Simulation summary

Formula & Symmetry & Method & Result \\
\hline
Mg2Pt & I4/mcm & r2SCAN, harmonic & lowest optical phonon at Γ (negative if imaginary) by r2SCAN 87 cm⁻¹; highest phonon at Γ without the LO shift by r2SCAN 305 cm⁻¹; lowest phonon among the waves that double the cell (negative if imaginary) by r2SCAN 34 cm⁻¹; most imaginary phonon (negative, or 0 if there is none) by r2SCAN 0 cm⁻¹; top of the phonon spectrum by r2SCAN 347 cm⁻¹; mean phonon frequency by r2SCAN 183 cm⁻¹ \\
BeAl2SiN4 & Pmn21 & r2SCAN, harmonic & lowest optical phonon at Γ (negative if imaginary) by r2SCAN 248 cm⁻¹; highest phonon at Γ without the LO shift by r2SCAN 877 cm⁻¹; lowest phonon among the waves that double the cell (negative if imaginary) by r2SCAN 170 cm⁻¹; most imaginary phonon (negative, or 0 if there is none) by r2SCAN 0 cm⁻¹; top of the phonon spectrum by r2SCAN 1029 cm⁻¹; mean phonon frequency by r2SCAN 574 cm⁻¹ \\
Zr2S3 & C2/m & r2SCAN, harmonic & lowest optical phonon at Γ (negative if imaginary) by r2SCAN 87 cm⁻¹; highest phonon at Γ without the LO shift by r2SCAN 380 cm⁻¹; lowest phonon among the waves that double the cell (negative if imaginary) by r2SCAN -72 cm⁻¹; most imaginary phonon (negative, or 0 if there is none) by r2SCAN -72 cm⁻¹; top of the phonon spectrum by r2SCAN 380 cm⁻¹ \\
KNiH3 & P6_3/mmc & harmonic phonons (r2SCAN, with PBEsol+U's Born charges) & lowest optical phonon at Γ (negative if imaginary) by r2SCAN 74 cm⁻¹; highest phonon at Γ without the LO shift by r2SCAN 1348 cm⁻¹; lowest phonon among the waves that double the cell (negative if imaginary) by r2SCAN 44 cm⁻¹; most imaginary phonon (negative, or 0 if there is none) by r2SCAN 0 cm⁻¹; top of the phonon spectrum by r2SCAN 1348 cm⁻¹; mean phonon frequency by r2SCAN 670 cm⁻¹ \\
L12 Ni3Ge & - & r2SCAN, harmonic & lowest optical phonon at Γ (negative if imaginary) by r2SCAN 170 cm⁻¹; highest phonon at Γ without the LO shift by r2SCAN 297 cm⁻¹; lowest phonon among the waves that double the cell (negative if imaginary) by r2SCAN 92 cm⁻¹; most imaginary phonon (negative, or 0 if there is none) by r2SCAN 0 cm⁻¹; top of the phonon spectrum by r2SCAN 311 cm⁻¹; mean phonon frequency by r2SCAN 194 cm⁻¹ \\
La4CS3 & P2/c & r2SCAN+rVV10, harmonic & lowest optical phonon at Γ (negative if imaginary) by r2SCAN 79 cm⁻¹; highest phonon at Γ without the LO shift by r2SCAN 331 cm⁻¹; lowest phonon among the waves that double the cell (negative if imaginary) by r2SCAN 45 cm⁻¹; most imaginary phonon (negative, or 0 if there is none) by r2SCAN 0 cm⁻¹; top of the phonon spectrum by r2SCAN 331 cm⁻¹; mean phonon frequency by r2SCAN 178 cm⁻¹ \\